Q: What does DFT (PBEsol) give for a Cd_Ge center in niobium digermanide (NbGe2) (P3_212) (1 out of 18)?
A: The electronic DOS in a window of about ±0.4 eV centered on the Fermi energy is 0.347 states/eV per atom.

Q: What does DFT (PBEsol) give for U2Ni2In(100) (P4/mbm) (film thickness 11.2 Å) (remark: doubtful)?
A: The mean nearest-neighbour distance is 2.594 Å, the separation of the film's two opposite outermost atomic planes is 9.635 Å and the shortest interatomic distance is 2.489 Å.

Task: estimate the PET-OMat-S (machine-learned potential) result for Rb2YScS4 (P-3m1).
Answer: elastic stiffness constant C44 24.55 GPa, ν_VRH 0.250, longitudinal wave velocity of the polycrystalline aggregate 4.836 km/s, shear sound speed (polycrystalline) 2.793 km/s and θD from elastic constants 311.0 K

Task: estimate the HSE06 hybrid DFT result for a Se_O center in zinc aluminate spinel (1 out of 16).
Answer: energy of substitution 6.4 eV

Q: What does MACE-MPA-0 (machine-learned potential) give for Ca3W2N6 (I4/mmm)?
A: The elastic stiffness constant C11 is 203.1 GPa, the elastic stiffness constant C12 is 146.2 GPa, the elastic stiffness constant C13 is 84.49 GPa, the elastic stiffness constant C33 is 209.5 GPa and the elastic stiffness constant C44 is -98.07 GPa.

Task: estimate the SG4 result for Cd7BiSe8 (Cm) (closely spaced dopants) (remark: doubtful: it includes the strain energy of another functional's geometry).
Answer: pair association energy (negative favors association) -0.562 eV

Task: estimate the DFT (PBEsol) result for a Cd_In center (next to 4 As) in In5NAs4 (I-4) (1 out of 20) (remark: doubtful: it includes the strain energy of another functional's geometry).
Answer: energy of substitution 1.0 eV

Task: estimate the HSE06 hybrid DFT result for BaInTaO5(010) (C2/c) (film thickness 9.7 Å).
Answer: EA 3.6 eV

Q: What does HSE06 hybrid DFT give for a neutral Si vacancy (site 8 of 8) in GeSi11 (Fmm2) (36-atom cell, Ge-rich) (remark: doubtful: it includes the strain energy of another functional's geometry)?
A: The formation energy is 4.1 eV.

Task: estimate the HSE12s result for a neutral Ni-on-Al antisite in NbCo3Ni3Al (Amm2) (32-atom cell).
Answer: electronic DOS in a window of about ±0.4 eV centered on the Fermi energy 0.270 states/eV per atom, spin polarization P close to the Fermi level -11.53 %, total magnetic moment per cell 26.86 μ_B and highest spin magnetic moment among all atomic sites 2.135 μ_B

Q: What does r2SCAN meta-GGA give for the (001) surface of TaNb5Mo6 (Immm) (6.8 Å film)?
A: The mean nearest-neighbour distance is 2.749 Å, the separation of the film's two opposite outermost atomic planes is 4.482 Å and the shortest interatomic distance is 2.747 Å.

Task: estimate the HLE17 result for the (100) surface of Ag3PSe4 (Pmn21) (15.7 Å film).
Answer: calculated band-gap energy 1.4 eV

Q: What does r2SCAN meta-GGA give for LaPd5Ag2(100) (I4/mmm) (film thickness 8.3 Å)?
A: The work function Φ is 4.0 eV.

Task: estimate the PET-OMat-S (machine-learned potential) result for MnAl3(100) (P4_2/mnm) (film thickness 9.3 Å).
Answer: surface energy 1.6 J/m^2

Task: estimate the HSE06 hybrid DFT result for a V_As^{0} center in Cs2K2HgAs2 (R-3m) (28-atom simulation cell) (remark: doubtful: the k-mesh, or the interpolation on it, may be too coarse).
Answer: calculated largest energy gap near the Fermi level 1.092 eV, total magnetic moment per cell 1 μ_B and highest spin magnetic moment among all atomic sites 0.041 μ_B

Q: What does HSE06 hybrid DFT give for a Zn_Ag^{0} center (site 4 of 4) in Ag9Zn2Ga (P4/mmm) (24-atom simulation cell)?
A: The electronic DOS in a window of about ±0.4 eV centered on the Fermi energy is 0.243 states/eV per atom.

Task: estimate the HSE06 hybrid DFT result for a Li_Zn center in pyrite-type zinc dioxide (1 out of 16).
Answer: calculated ε(lowest unoccupied) − ε(highest occupied) 0.000 eV

Task: estimate the LAK result for CdO (Fm-3m).
Answer: electronic DOS in a window of about ±0.4 eV centered on the Fermi energy 0.122 states/eV per atom

Q: What does DFT (PBEsol) give for a V_S^{0} center in Zn4STe3 (P1) (32 atoms per supercell, pure elements as reference)?
A: The formation energy is 3.3 eV.

Q: What does rev-vdW-DF2 give for a C_i^{0} center in VWRh6 (P-6m2) (24 atoms per supercell, pure elements as reference) (remark: doubtful: it includes the strain energy of another functional's geometry)?
A: The formation energy is 2.0 eV.

Q: What does SOGGA give for Au2Al(100) (Pnma) (film thickness 6.8 Å)?
A: The electronic DOS in a window of about ±0.2 eV centered on the Fermi energy is 0.399 states/eV per atom.

Q: What does PET-OMAD-S (machine-learned potential) give for HfW2TiO8 (Imm2) (remark: without LO-TO splitting)?
A: The top zone-centre optical mode is 776 cm⁻¹.

Task: estimate the DFT (PBEsol) result for CaScAuTe3(010) (P2_1/m) (film thickness 10.3 Å).
Answer: surface energy 0.6 J/m^2

Task: estimate the vdW-DF-cx result for HfFeGe(100) (P4/nmm) (film thickness 9.6 Å).
Answer: work function Φ 4.4 eV